Calculated properties

| Crystal | Space group | Case | Theory | Result |
|---|---|---|---|---|
| dihafnium silicide | I4/mcm, No. 140 | Mg at the Si position, 1-in-8 replacement | mBEEF | electronic DOS in a window of about ±0.4 eV centered on the Fermi energy 0.548 states/eV per atom |
| La<sub>8</sub>GeTe<sub>4</sub>S<sub>3</sub> | R-3m, No. 166 | neutral La vacancy (next to 3 S and 3 Te), cell size N<sub>atoms</sub> = 32 | DFT (r2SCAN) | electronic DOS in a window of about ±0.4 eV centered on the Fermi energy 0.434 states/eV per atom |
| Si<sub>2</sub>CGe | Pm, No. 6 | - | r²SCAN+SOC | electronic DOS in a window of about ±0.4 eV centered on the Fermi energy 0.098 states/eV per atom |
| Ta<sub>4</sub>WC<sub>2</sub>N<sub>3</sub> | P3m1, No. 156 | - | r²SCAN+SOC | electronic DOS in a window of about ±0.4 eV centered on the Fermi energy 0.273 states/eV per atom |
| Ni6Ge2Si | P-62m | Pt substituting for Ni (13-fold site), 1 in 18 | DFT (r2SCAN) | electronic DOS in a window of about ±0.4 eV centered on the Fermi energy 0.333 states/eV per atom |
| La<sub>3</sub>CoGa<sub>3</sub>Ge<sub>2</sub> | P31m, No. 157 | - | hybrid DFT (HSE06) | electronic DOS in a window of about ±0.4 eV centered on the Fermi energy 0.339 states/eV per atom; spin polarisation near the Fermi level 13.27 %; largest atomic spin magnetic moment 1.660 μB |
| IrRh3 | Pmmm | - | hybrid DFT (HSE06) | electronic DOS in a window of about ±0.4 eV centered on the Fermi energy 0.892 states/eV per atom |
| 1T-niobium ditelluride | - | Sn at the Te position, 25% Sn doping | rVV10 | electronic DOS in a window of about ±0.4 eV centered on the Fermi energy 0.636 states/eV per atom |
| A15 Ti<sub>3</sub>Pd | - | Cd at the Pd position, 1-in-8 replacement | DFT (r2SCAN) | electronic DOS in a window of about ±0.4 eV centered on the Fermi energy 1.225 states/eV per atom |
| La<sub>2</sub>PTe | R-3m, No. 166 | I at the Te position, 1-in-7 replacement | DFT (PBEsol) | electronic DOS in a window of about ±0.4 eV centered on the Fermi energy 0.427 states/eV per atom |
| Ti<sub>4</sub>Ni<sub>3</sub> | R-3, No. 148 | - | DFT (r2SCAN) | electronic DOS in a window of about ±0.4 eV centered on the Fermi energy 1.198 states/eV per atom |
| YTa<sub>2</sub>Ni<sub>9</sub> | R-3m, No. 166 | - | DFT (PBEsol) | electronic DOS in a window of about ±0.4 eV centered on the Fermi energy 1.030 states/eV per atom |
| dicalcium cuprate | Immm, No. 71 | Na at the Ca position, 1-in-10 replacement | DFT (r2SCAN) | electronic DOS in a window of about ±0.4 eV centered on the Fermi energy 0.096 states/eV per atom |
| Ca2Pt3PdZn4 | C222 | Ag substituting for Zn (site 2 of 3), 1 in 12 | hybrid DFT (HSE06) | electronic DOS in a window of about ±0.4 eV centered on the Fermi energy 0.231 states/eV per atom |
| Ba<sub>10</sub>Bi<sub>4</sub>O<sub>3</sub> | I4/mmm, No. 139 | Si at the Bi position (9-fold site), 1-in-8 replacement | r²SCAN+SOC | electronic DOS in a window of about ±0.4 eV centered on the Fermi energy 0.432 states/eV per atom |
| LaYRh4Si4 | P4/mmm | neutral Y vacancy, 40-atom cell | DFT (PBEsol) | electronic DOS in a window of about ±0.4 eV centered on the Fermi energy 0.455 states/eV per atom |
| CrMoAg<sub>6</sub>S<sub>8</sub> | Amm2, No. 38 | - | DFT (PBEsol) | electronic DOS in a window of about ±0.4 eV centered on the Fermi energy 0.276 states/eV per atom; spin polarisation near the Fermi level 42.76 %; largest atomic spin magnetic moment 1.688 μB; mixing enthalpy with respect to I-42m CrAg<sub>3</sub>S<sub>4</sub> and I-42m MoAg<sub>3</sub>S<sub>4</sub> -10.97 meV atom⁻¹ |
| AuSnSb | P2<sub>1</sub>3, No. 198 | Se at the Sb position, 1-in-8 replacement | DFT (r2SCAN) | electronic DOS in a window of about ±0.4 eV centered on the Fermi energy 0.346 states/eV per atom |
| InSnSb | P3m1, No. 156 | Ga at the Sn position, 11.1% Ga doping | DFT (PBEsol) | electronic DOS in a window of about ±0.4 eV centered on the Fermi energy 0.451 states/eV per atom |
| Y<sub>2</sub>MnNi<sub>4</sub>P<sub>3</sub> | P-4m2, No. 115 | - | r²SCAN+rVV10 | electronic DOS in a window of about ±0.4 eV centered on the Fermi energy 0.550 states/eV per atom; spin polarisation near the Fermi level -0.05 %; largest atomic spin magnetic moment 3.605 μB |
| SrTiPt<sub>2</sub>Al | I-4m2, No. 119 | Ge at the Al position, 1-in-5 replacement | DFT (LDA) | electronic DOS in a window of about ±0.4 eV centered on the Fermi energy 0.883 states/eV per atom |
| WRu5Al4 | P4/mmm | neutral Ru-on-W antisite, 40-atom cell | DFT (r2SCAN) | electronic DOS in a window of about ±0.4 eV centered on the Fermi energy 0.658 states/eV per atom |
| LaPt<sub>4</sub>Zn<sub>2</sub>Al | R-3m, No. 166 | neutral Pt on the La site, cell size N<sub>atoms</sub> = 32 | r²SCAN+SOC | electronic DOS in a window of about ±0.4 eV centered on the Fermi energy 0.395 states/eV per atom |
| ordered Sn<sub>0.1875</sub>Si<sub>0.3125</sub>Ge<sub>0.5</sub> | R3m, No. 160 | Sb at the Ge position (site 5 of 8), 1-in-24 replacement | HSE12s | electronic DOS in a window of about ±0.4 eV centered on the Fermi energy 0.129 states/eV per atom |
| WMoRuNi | Pmm2, No. 25 | Ti at the Mo position, 1-in-8 replacement | DFT (PBEsol) | electronic DOS in a window of about ±0.4 eV centered on the Fermi energy 0.956 states/eV per atom |
| Nb4AlC3 | P63/mmc | - | MS-PBEl | electronic DOS in a window of about ±0.4 eV centered on the Fermi energy 0.305 states/eV per atom |
| Ta3WC3 | R3m | neutral W interstitial, 28-atom cell | DFT (r2SCAN) | electronic DOS in a window of about ±0.4 eV centered on the Fermi energy 0.369 states/eV per atom |
| Ta<sub>3</sub>Mo<sub>2</sub> | I4/mmm, No. 139 | neutral Mo vacancy, cell size N<sub>atoms</sub> = 25 | DFT (r2SCAN) | electronic DOS in a window of about ±0.4 eV centered on the Fermi energy 0.888 states/eV per atom |
| Fe<sub>2</sub>CoNiPt<sub>2</sub> | Amm2, No. 38 | - | GAM | electronic DOS in a window of about ±0.4 eV centered on the Fermi energy 0.684 states/eV per atom; spin polarisation near the Fermi level -59.57 %; largest atomic spin magnetic moment 3.166 μB |
| Nb<sub>5</sub>B<sub>2</sub>As | Fmmm, No. 69 | - | DFT (LDA) | electronic DOS in a window of about ±0.4 eV centered on the Fermi energy 0.320 states/eV per atom |
| Mg<sub>3</sub>Pd<sub>12</sub>Al | P4/mmm, No. 123 | - | mBEEF | electronic DOS in a window of about ±0.4 eV centered on the Fermi energy 0.802 states/eV per atom |
| VCoNi | Imm2, No. 44 | - | DFT (PBEsol) | electronic DOS in a window of about ±0.4 eV centered on the Fermi energy 1.357 states/eV per atom |